Calculated properties

formula  space group  functional  shear modulus [GPa]  Young's modulus E [GPa]
B18 Hg2 Mg10 O39  P3m1, trigonal  r2SCAN  85  219
K11 N39 Zr26  P-1, triclinic  r2SCAN  66  167
Hg3 Na2 Y2  R-3m, rhombohedral  r2SCAN+rVV10  12  33
Ti8NbSi15O47N  P1  r2SCAN  66  165